DFT results

Within rVV10, In₂Sb₂TeS₃Se₂ in Pm, #6 (remark: doubtful: the cell and its end members may not have kept one structure) is found to have an energy of mixing from InSbS2Se and InSbTe2Se in the P21/m structure of 40.47 meV/atom.